Calculated properties

formula	space group	case	functional	remark	result
lutetium oxychloride	P4/nmm	-	GGA-PBE	doubtful	unit cell dimension c 8.280 angstrom
ScSbSeTe₂	-	isolated sheet, ε_biax = +2.4% in plane	GGA-PBE	doubtful	conduction band minimum below the vacuum level 5.2 eV